Computed values

silicon monotelluride (SiTe) (space group Cmc2₁, #36), +1.5% strain along the [001] axis, no transverse cell relaxation
functional: r2SCAN+rVV10
remark: doubtful
harmonic mean of the directional hole effective masses: 0.395 mₑ

thiourea phase V (CH₄N₂S), at 4 gigapascals
functional: rVV10
remark: doubtful
harmonic mean of the directional hole effective masses: 1.015 mₑ

Os2Sb2TeS (space group P-1)
functional: DFT-PBEsol
harmonic mean of the directional hole effective masses: 0.674 mₑ

MgGa2Se4 (space group P-42m), on the lattice of MgIn2Se4
functional: DFT (LDA)
remark: doubtful
harmonic mean of the directional hole effective masses: 0.404 mₑ

SnPt₃S₈ (space group C2/m, #12)
functional: r2SCAN+rVV10
remark: doubtful
harmonic mean of the directional hole effective masses: 1.460 mₑ

CuCNS (space group P6₃mc, #186), -1.5% uniaxial deformation along [112̄0]
functional: mBEEF
harmonic mean of the directional hole effective masses: 0.953 mₑ

LaAlSiO₅ (space group C2/c, #15)
functional: DFT-r2SCAN
remark: doubtful
harmonic mean of the directional hole effective masses: 3.134 mₑ

AlB₃N₄ (space group Imm2, #44)
functional: rev-vdW-DF2
remark: doubtful
harmonic mean of the directional hole effective masses: 1.123 mₑ

copper(I) dicyanamide (CuC₂N₃) (space group Cmcm, #63), +2% uniaxial deformation along [001]
functional: r2SCAN+D3(BJ)
remark: doubtful
harmonic mean of the directional hole effective masses: 1.107 mₑ

Ca₂PdH₄ (space group I4/mmm, #139)
functional: SOGGA11
harmonic mean of the directional hole effective masses: 0.960 mₑ
arithmetic mean of the Voigt and Reuss shear moduli: 29.49 GPa
VRH Young's modulus: 71.35 GPa
second-order elastic constant C11: 86.75 GPa
second-order elastic constant C12: 12.21 GPa

C₄H₂₁NO₆ (space group P2₁/m, #11), at 0.5 gigapascals
functional: DFT (LDA)
remark: doubtful: the cell isn't fully relaxed
harmonic mean of the directional hole effective masses: 4.488 mₑ

arsenic pentachloride (AsCl₅) (space group C2/m, #12), at 0.5 gigapascals
functional: HSE06+D3
remark: doubtful
harmonic mean of the directional hole effective masses: 1.522 mₑ

Al₅GaP₅As (space group Pmm2, #25), +4.5% [001]/[010] shear strain
functional: DFT-r2SCAN
harmonic mean of the directional hole effective masses: 0.340 mₑ
energy difference ΔE with respect to the unstrained lattice: 8.677 meV per atom
shearing stress (τ): 2.959 GPa

GaB₂N₂P (space group Fmm2, #42)
functional: TASK
harmonic mean of the directional hole effective masses: 1.023 mₑ

C16H6S6 (space group C2/c), at 6 GPa
functional: r2SCAN+D3(BJ)-ATM
harmonic mean of the directional hole effective masses: 0.833 mₑ

krypton (Kr) (space group Im3̄m, #229)
functional: LDA+SOC
remark: doubtful
harmonic mean of the directional hole effective masses: 2.691 mₑ

Ge3Si (space group C2/m), +0.5% uniaxial strain along [100]
functional: DFT-r2SCAN
harmonic mean of the directional hole effective masses: 0.109 mₑ

chlorogermane (GeH₃Cl) (space group Cmc2₁, #36)
functional: rev-vdW-DF2
remark: doubtful
harmonic mean of the directional hole effective masses: 1.408 mₑ

Zr₃TiO₈ (space group P4̄3m, #215), biaxial ε_∥ = -2.4%, (001) plane
functional: DFT-HSE06
remark: doubtful: two programs disagree under PBEsol
harmonic mean of the directional hole effective masses: 2.621 mₑ

C₆H₂₈N₆S₆Pb₂ (space group P1̄, #2)
functional: DFT-PBEsol
remark: doubtful
harmonic mean of the directional hole effective masses: 2.286 mₑ

Ca₄N₂HCl (space group R3̄m, #166)
functional: DFT-r2SCAN
remark: doubtful
harmonic mean of the directional hole effective masses: 2.937 mₑ

C6H6N2O2Te (space group P-1), -2% biaxial strain in the (001) plane
functional: rVV10
remark: doubtful
harmonic mean of the directional hole effective masses: 2.114 mₑ

boron nitride (BN) (space group Fmm2, #42), +4.5% [100]/[010] shear strain
functional: rev-vdW-DF2
harmonic mean of the directional hole effective masses: 0.925 mₑ
energy difference ΔE with respect to the unstrained lattice: 0.647 meV per atom
shearing stress (τ): 0.513 GPa

LaGe₂BiO₆ (space group R3̄m, #166)
functional: DFT-r2SCAN
harmonic mean of the directional hole effective masses: 3.802 mₑ

Al4CO4 (space group Cmc21), +1.5% uniaxial strain along [001]
functional: DFT-r2SCAN
remark: doubtful
harmonic mean of the directional hole effective masses: 6.832 mₑ

BeZn₂Se₂Te (space group P3m1, #156)
functional: TASK
harmonic mean of the directional hole effective masses: 0.361 mₑ

AgSbS16F6 (space group C2/c), at 1 GPa
functional: DFT (LDA)
harmonic mean of the directional hole effective masses: 2.212 mₑ

Mo3WO12 (space group Cm), +1% biaxial strain in the (001) plane
functional: r2SCAN+rVV10
remark: doubtful
harmonic mean of the directional hole effective masses: 1.753 mₑ

Ca₂ZnAsSb (space group Cmc2₁, #36)
functional: DFT-PBEsol
remark: doubtful: the gap is so narrow that the bands may be inverted
harmonic mean of the directional hole effective masses: 0.193 mₑ

AlAsSiS (space group P3m1, #156), biaxial ε_∥ = +1%, (0001) plane
functional: rev-vdW-DF2
harmonic mean of the directional hole effective masses: 0.404 mₑ
median optical transition energy E_med: 4.412 eV
energy difference ΔE with respect to the unstrained lattice: 1.896 meV per atom
mean biaxial stress (tension positive): 1.349 GPa

InGa₄Al₂N₇ (space group R3m, #160)
functional: DFT-r2SCAN
harmonic mean of the directional hole effective masses: 0.636 mₑ

indium sulfide (In₂S₃) (space group Cc, #9), -4.5% uniaxial deformation along [010]
functional: DFT-r2SCAN
harmonic mean of the directional hole effective masses: 1.155 mₑ
energy difference ΔE with respect to the unstrained lattice: 3.991 meV per atom
uniaxial stress (tension positive): -0.968 GPa